skutterudite Co2Ge3S3, Ge monovacancy (V_Ge), site 18f at 0.01 0.84 0.34; r2SCAN with HSE06 band edges (remark: further charges may be stable); (-/2-) CTL above the VBM: 0.12 eV; (-/2-) CTL below the CBM: 1.07 eV; (2-/3-) CTL above the VBM: 1.09 eV; (2-/3-) CTL below the CBM: 0.10 eV
BaSi2O2N2 (Pbcn), N monovacancy (V_N); hybrid DFT (HSE06); (0/-) CTL above the VBM: 3.90 eV; (0/-) CTL below the CBM: 0.54 eV
MgHfPt6 (P4/mmm), (100) surface, ending in 4 Pt over MgHfPt2; DFT (r2SCAN); vacuum work function: 5.22 eV
Ga2TeSe2 (I4_1md), interstitial Te (Te_i); r2SCAN+rVV10 with HSE06 band edges (remark: further charges may be stable); emission bandwidth at room temperature for electron capture by a center of charge +2: 0.47 eV
SrS2 (I4/mcm), F on S's site; r2SCAN with HSE06 band edges (remark: further charges may be stable); unpaired electron count at charge 0: 1; unpaired electron count at charge -1: 0.00
VSiTe3 (P-1); r2SCAN+rVV10; energy cost of exfoliation per unit area (ΔE_exf): 19.7 meV/Å²; energy of exfoliation: 80 meV atom⁻¹; single-layer ionization energy (IE): 5.32 eV
MgZn2Se3 (Cc), (010) surface, ending in MgZnSe2 over Zn2Se2, from the bulk band edges; DFT (r2SCAN); VBM depth below vacuum: 6.07 eV
Mg2Si2AsP3 (C2), As vacancy; r2SCAN with HSE06 band edges; emission bandwidth at room temperature for electron capture by a center of charge +1: 0.33 eV
LaNiO2(O2) (P-1), (011) face, a half-occupied layer of O termination above O, from the bulk band edges; r2SCAN+U; VBM depth below vacuum: 6.05 eV
NiAsO2 (P2/c), (001) surface, ending in O over NiAs; DFT (r2SCAN); site-projected magnetic moment of the outermost Ni atoms: 1.57 μB
VS2 (P6_3/mmc), layer: kind 2 of 2; hybrid DFT (HSE06); calculated E_g (monolayer): 0.92 eV
La3ZnAlS7 (P6_3), Mg substituting for Al (Mg_Al); hybrid DFT (HSE06); (+/-) CTL above the VBM: 0.56 eV; (+/-) CTL below the CBM: 2.75 eV
PNF2 (Cmc2_1), H at an interstitial site (H_i); r2SCAN+rVV10 with HSE06 band edges; (+/-) CTL above the VBM: 4.04 eV; (+/-) CTL below the CBM: 3.62 eV
zinc-blende InP (F-43m), In vacancy; DFT (r2SCAN) (remark: v_In can rearrange into a lower defect); (-/2-) CTL above the VBM: 0.45 eV; (2-/3-) CTL above the VBM: 0.70 eV
B1 LiH, interstitial Li (Li_i), in the growth that favours it most; r2SCAN with HSE06 band edges; defect formation energy at mid-gap: 0.82 eV
MgSeO4 (Cmcm), neutral Se monovacancy (V_Se), Se-rich; DFT (r2SCAN); net moment change: 0.0 μB
ScPd2Ag (P4/mmm), neutral Ag vacancy, Ag-rich; DFT (r2SCAN); defect formation enthalpy ΔH_f: 0.96 eV
K2AuSb (Cmcm), K migration by the vacancy mechanism, charge: 1, path: the easiest that leads in all three directions; r2SCAN+rVV10 on a learned potential's paths; energy barrier for 3D migration: 0.24 eV
La3Al4Ge6 (10-10) (P-3m1), AlGe (out of Al2Ge3) termination above AlGe (out of Al2Ge3) and 3 La; DFT (r2SCAN); vacuum work function: 3.67 eV
RbCl, Cl migration by the vacancy mechanism, rock-salt, charge +1; RPA+ on HSE06's orbitals; single-hop diffusion barrier at the shortest hop distance of 4.68 Å: 0.69 eV
C2H4CuN8O2 (10-1) (P-1), H termination above N, from the bulk band edges; r2SCAN+rVV10; conduction band minimum below the vacuum level: 5.15 eV
Sn4Se3S (Pm); r2SCAN+rVV10; atomic volume: 26.6 Å³ per atom
orthorhombic perovskite CaZrS3, Li substituting for Ca (Li_Ca); r2SCAN with HSE06 band edges; (+/-) CTL above the VBM: 0.52 eV; (+/-) CTL below the CBM: 1.51 eV
Sc3MoO7 (C2221), (110) surface, ending in O over 2 O, from the bulk band edges; hybrid DFT (HSE06); VBM depth below vacuum: 6.24 eV